Calculated properties

- CaBi2O4 (C2/m): LDA volume 16.3 Å3/atom
- CdMgTe2 (Pmmm), 3/3 superlattice: r²SCAN DOS near EF (about ±0.4 eV) 0.279 states/eV per atom
- B19 AuTi (Pmma): PBEsol aggregate compressional wave velocity VP 4.295 km s⁻¹, speed of sound (shear waves, polycrystal) 2.131 km s⁻¹, θD from elastic constants 281.2 K
- Au2Ta3W3 (R32), 1/1 superlattice: PBEsol speed of sound (shear waves, polycrystal) 2.120 km s⁻¹, θD from elastic constants 278.3 K
- Co3Mo2Nb (P-6m2): MACE-MPA-0 (machine-learned potential) volume 13.6 Å3/atom
- FeGe2La2Ru (P-4m2), 1/1 superlattice: r²SCAN volume 21.5 Å3/atom
- BiBr2SbSr4 (P2/m), 1/1 superlattice: mBEEF (remark: doubtful: it includes the strain energy of another functional's geometry) formation enthalpy -1.60 eV/atom
- NiPt2Ta (I4/mmm): PBEsol volume 14.3 Å3/atom
- Co2Ge2MoPd (P4mm): AM05 (remark: doubtful: the average over energy may be far from the value at the Fermi level itself, and can even change the other way) DOS near EF (about ±0.4 eV) 1.061 states/eV per atom
- Pt2SiSnSr (P4/nmm): PET-MAD-S 1.6 (machine-learned potential) c44 41.03 GPa, max. Γ phonon freq. (computed cell) 351.2 cm^-1, polycrystalline Poisson's ratio ν (Hill average) 0.348, aggregate compressional wave velocity VP 3.896 km s⁻¹, speed of sound (shear waves, polycrystal) 1.879 km s⁻¹, θD from elastic constants 229.9 K
- Cu3Ag3In2 (R-3m), 1 + 1 superlattice: r²SCAN DOS near EF (about ±0.4 eV) 0.293 states/eV per atom
- CCuNSe (P6_3mc): PBEsol formation enthalpy 0.29 eV/atom
- SnGeS4 (I-4), 1 + 1 superlattice: HSE06 directional harmonic mean hole mass ⟨1/mh*⟩⁻¹ 0.700 mₑ
- BrLuO, two-dimensional crystal, 2L, θ = 180°, Br atop O: vdW-DF-C09 bilayer binding energy 0.295 J/m^2
- BaLa2N2O2Sr (R3m), 2/2 superlattice: PBEsol calculated bandgap 0.92 eV
- O2SiSnSr6 (P4/mmm), 1/1 superlattice: PBEsol volume 25.6 Å3/atom
- Mo2Nb3Ta2 (R-3m): HSE06 DOS near EF (about ±0.4 eV) 0.779 states/eV per atom
- FeMnV4W2 (Pmm2): r²SCAN (remark: doubtful) calculated bandgap 0.00 eV
- rutile-type Br2Ca: PBEsol calculated bandgap 4.35 eV
- AlCo3 (Fm-3m): r²SCAN DOS near EF (about ±0.4 eV) 0.806 states/eV per atom, spin polarisation of the electronic states near the Fermi level -62.27 %, largest atomic spin magnetic moment 2.018 Bohr magnetons
- PSi, two-dimensional crystal, bilayer, one layer rotated by 180°, P at the hollow site: HSE06+D3 a 3.500 Å, average distance from each atom to its closest neighbor 2.253 Å, thickness between the outermost atoms 12.19 Å, center-to-center interlayer distance 7.833 Å
- Cu2GeSSe2 (Cmc2_1): HSE06 calculated bandgap 1.01 eV
- Ge4Ta2TiV4Zr (Pmm2), 1/1 superlattice: HSE06 (remark: doubtful: it includes the strain energy of another functional's geometry) formation enthalpy -0.65 eV/atom
- NbRuO4 (Cmmm), 1 + 1 superlattice: RPA@r2SCAN formation enthalpy -1.90 eV/atom